DFT results

Calculations on SrSc2SnO6 (R3) with HSE06 hybrid DFT yield an average volume per atom of 12.8 A^3/atom.
With HSE06 hybrid DFT, we obtain for ordered Rb0.8K0.2F (I4/mmm) an average volume per atom of 22.3 A^3/atom.